Computed values

Al3BP4 (space group P-43m) was studied in r²SCAN, where its density equals 2.47 g/cm³, its energy above competing phases equals 173 meV/atom and its cohesive energy equals 4.32 eV/atom. Within PBEsol, Ti5Al3C (space group P63/mcm) is found to have a density of 4.12 g/cm³, an energy above competing phases of 80 meV/atom and a states at Fermi level of 0.81 per eV per atom. MnZrO3 (space group R3c) was studied in r²SCAN, where its density equals 5.32 g/cm³, its energy above competing phases equals 45 meV/atom and its cohesive energy equals 6.45 eV/atom. Ag2CdSiSe4 (space group I-4) was studied in r2SCAN+rVV10, where its density equals 5.51 g/cm³, its energy above competing phases equals 18 meV/atom and its cohesive energy equals 3.33 eV/atom. CsAg3Te3 (space group Pm-3n) was studied in r²SCAN, where its density equals 5.87 g/cm³, its energy above competing phases equals 51 meV/atom, its cohesive energy equals 2.67 eV/atom and its states at Fermi level equals 0.65 per eV per atom. MnRhZn6 (space group P4/mmm) was studied in r²SCAN, where its density equals 8.39 g/cm³, its energy above competing phases equals 4 meV/atom, its cohesive energy equals 2.43 eV/atom and its states at Fermi level equals 0.24 per eV per atom. MgHg2Te3 (space group Cc) was studied in r2SCAN+rVV10, where its density equals 6.53 g/cm³, its energy above competing phases equals 13 meV/atom and its cohesive energy equals 2.24 eV/atom. Th2CI3 (space group Ibam) was studied in r²SCAN, where its density equals 7.30 g/cm³, its energy above competing phases equals 195 meV/atom, its cohesive energy equals 4.89 eV/atom and its states at Fermi level equals 0.55 per eV per atom. Within r2SCAN+rVV10, Hg3CrO6 (space group P-1) is found to have a density of 8.34 g/cm³, an energy above competing phases of 29 meV/atom and a cohesive energy of 3.31 eV/atom. double perovskite Ba2YSbO6 (space group Fm-3m) was studied in r²SCAN, where its density equals 6.42 g/cm³, its energy above competing phases equals -109 meV/atom and its cohesive energy equals 5.71 eV/atom. Within r²SCAN, LaAgTl2 (space group I4/mmm) is found to have a density of 10.25 g/cm³, an energy above competing phases of 28 meV/atom, a cohesive energy of 3.10 eV/atom and a states at Fermi level of 0.51 per eV per atom. LaCu6Ag6 (space group Immm) was studied in PBEsol, where its density equals 9.61 g/cm³ and its states at Fermi level equals 0.38 per eV per atom.